formula	system	method	remark	quadrupole coupling C_Q of ¹⁷O [MHz]
amorphous InGaZnO4	O atom (bonded to 2 In and 2 Zn; 2.59 Å from the defect) at an O vacancy holding two H (charge 0; as two H on metals; the missing O was bonded to 3 In and 1 Zn; nearest metals In at 1.8 Å, Zn at 2.0 Å, In at 2.2 Å, In at 2.6 Å and Ga at 3.5 Å)	HSE06 on r2SCAN geometries	such values missed their lab check; a learned potential made the glass; includes a lasting rearrangement of the glass	1.87